First-principles data

At the r2SCAN+U level, V₂Cr₃Mn₃O₁₆ (P1) shows a conduction-band effective mass of 13.00 m_e.
According to HSE06, MnCdBr₄ (R3̄m) has a maximum absolute site-projected moment within Mn spheres of 4.58 μ_B.
According to r2SCAN+rVV10, Bi₂Sc₂Sr₂P (I4/mmm) has an absorption cross section per unit volume of a small sphere in water from 400 to 700 nm of 12 μm²/μm³ and an absorption cross section per unit volume of a small sphere in water from 700 to 1350 nm of 5.1 μm²/μm³.
At the r2SCAN level, SnRu₂U₂ (P4/mbm) shows a g(EF) of 0.97 per eV per atom.
At the r2SCAN level, Y8Sn5Bi (I-4) shows a μ_0M_s of 0.026 T and a degree of spin polarisation at the Fermi energy of 69 %.
According to r2SCAN, Cr4ZnGeN2 (P-6m2) has a largest sphere-integrated spin magnetic moment of 2.27 μ_B and a min E(other magnetic orders) − min E(altermagnetic orders) of -122 meV per magnetic atom.
According to r2SCAN, InBaF₅ (P2₁/c) has a conduction-band effective mass at 7° from [101̄] of 0.66 m_e and an electron mass transverse to that direction of 0.61 m_e.
At the r2SCAN+U+rVV10 level, FeCuICl₃ (P1) shows an absolute value of the spin moment μS at the Fe site (SOC included) of 3.77 μ_B.
At the r2SCAN level, Be₃As₂O₈ (C2/c) shows a per-atom electron population of the occupied As(4s) states of 0.6, an occupied As 4s band centre relative to the VBM of -8.66 eV, a per-atom electron population of the occupied As(4p) states of 1.2, an occupied As 4p band centre relative to the VBM of -4.79 eV, a per-atom electron population of the occupied O(2p) states of 5.0 and an occupied O 2p band centre relative to the VBM of -2.50 eV.
According to r2SCAN, AlPdNbTi (P4mm) has a net magnetization of 0.0 Bohr magnetons per atom.
According to r2SCAN, Ga₃CuZr₄ (Pmm2) has a ρλ product along the least favorable axis of 24.1 ×10⁻¹⁶ Ω m².
According to r2SCAN, Ga₃Cu₂Y₂ (C2/m) has an absorption cross section per unit volume of a small sphere in water from 400 to 700 nm of 16 μm²/μm³ and an absorption cross section per unit volume of a small sphere in water from 700 to 1350 nm of 5.5 μm²/μm³.
According to r2SCAN+rVV10, C₁₀H₁₁N₃O₅ (P1̄) has an energy separation between the two highest valence bands of 0.08 eV.
At the r2SCAN level, Y₂Ce₅O₁₃ (R3m) shows a conduction-band effective mass of 12.00 m_e.
At the r2SCAN level, Ta₃Ti₂Si₄ (P2₁/c) shows a volume per atom of 16 A^3/atom.
At the r2SCAN level, the 237Np nuclear gamma resonance (NGR) spectrum of Np₃Fr₄Si₄O₁₇ (C2/m) shows an average isomer shift relative to NpAl₂ of -27 mm/s.
At the r2SCAN+U level, FeP2O7 (P21) shows a formation energy per atom of -2.1 eV atom⁻¹.
According to r2SCAN, ThAsSe (P4/nmm) has an average imaginary part of the interband relative permittivity (800–2500 nm) of 3.5.
At the r2SCAN level, TaCuZn2 (P4mm) shows an absorption cross section per unit volume of a small sphere in water from 400 to 700 nm of 14 μm²/μm³ and an absorption cross section per unit volume of a small sphere in water from 700 to 1350 nm of 6.4 μm²/μm³.
At the r2SCAN level, Zn₅AuPd₂ (I4/mmm) (remark: metallic, and in good metals electrons carry most of the heat) shows a Pugh's ductility index (B/G) of 3.96, a speed of longitudinal sound waves of 4.08 km s⁻¹, a shear wave velocity of 1.77 km s⁻¹, an average sound speed v_avg of 2.00 km s⁻¹, a Debye temperature (ΘD) of 244 K and a minimal lattice thermal conductivity (k_min) of 0.71 W/m-K.
At the r2SCAN level, Pt₂RhLa₈ (C2/m) shows a plasma frequency of 2.12 eV, an rms Fermi velocity ⟨v_F²⟩^(1/2) of 2.48 ×10⁵ m/s, an interconnect figure of merit ρλ of 29.1 ×10⁻¹⁶ Ω m², a plasma frequency along the direction where it is lowest of 2.01 eV, a largest principal plasma frequency of 2.27 eV and an electrical resistivity times electron mean free path (ρ·λ) for transport along the best axis of 25.6 ×10⁻¹⁶ Ω m².
According to r2SCAN, YScS2 (R-3m) has a ρλ product along the least favorable axis of 10.5 ×10⁻¹⁶ Ω m².
According to r2SCAN, Pt2CuIn4 (R-3m) has an absorption cross section per unit volume of a small sphere in water from 400 to 700 nm of 21 μm²/μm³ and an absorption cross section per unit volume of a small sphere in water from 700 to 1350 nm of 3.1 μm²/μm³.
According to r2SCAN shifted to the HSE06 gap, BaSrAg2Te2F2 (P4mm) has a calculated absorption onset relative to the band gap of 0.05 eV, an absorption threshold for vertical transitions at α = 10 μm⁻¹ of 3.27 eV, an α_direct at λ = 589 nm of 0.00 per μm and a photovoltaic efficiency limit of a 0.5 μm film from direct optical transitions of 14.9 %.